With GAM, we obtain for BaYIn₂(110) [P4/mmm, No. 123] (8.3-Å-thick slab) a calculated band gap of 0.0 eV.
With DFT-r2SCAN, we obtain for ordered ZrW₀.₅Mo₁.₅ [R3̄m, No. 166] a lattice constant a of 5.362 Å and a lattice constant c of 13.22 Å.
Calculations on Fe₂CoPtNi₂(110) [P4mm, No. 99] (3.6-Å-thick slab) with DFT-r2SCAN yield a net moment of 1.7 μB/atom.
Calculations on YRh4Ge2 [P42/mnm] with HISS yield a density of states within about 0.4 eV of the Fermi level of 0.408 states/eV per atom.
With DFT-PBEsol, we obtain for the (11-20) surface of CaYRh4Sn2 [P-6m2] (4.4 Å film) a surface energy of 1.4 J/m2.
With DFT-r2SCAN, we obtain for AgPd₃Zn₂Si₄ [C2, No. 5] an energy of formation of -0.2 eV/atom.
Calculations on a Br-on-Te substitution (Br_Te) (next to 3 Hf) in a sheet of Hf₂TiSe₂Te₄ (on 1 of 12 sublattice sites) with DFT-HSE06 (remark: doubtful) yield a density of states within about 0.4 eV of the Fermi level of 0.223 states/eV per atom.
Calculations on HfTiTa2Pt2S12 [P1] with DFT (LDA) yield a density of states within about 0.4 eV of the Fermi level of 0.381 states/eV per atom.
Calculations on the (110) surface of Co5Si [P4/mmm] (5.4 Å film) with DFT-HSE06 (remark: doubtful: it includes the strain energy of another functional's geometry) yield a surface energy of 1.5 J/m2.
Calculations on Ca2CdAs2 [Cmc21] with DFT (LDA) (remark: doubtful: it includes the strain energy of another functional's geometry) yield an energy of formation of -1.0 eV/atom.
Calculations on MoPt₃ [P6₃/mmc, No. 194] with DFT-HSE06 yield a calculated band gap of 0.0 eV.
With BLYP+D3(BJ), we obtain for Ga substituting for Cd in MgCdZn4S6 [R3] (1 in 4) (remark: doubtful: the moment doesn't fit the electron count, so bands are partly filled on this k-mesh) a calculated widest gap near the Fermi level of 2.094 eV and a calculated gap between filled and empty levels of 0.000 eV.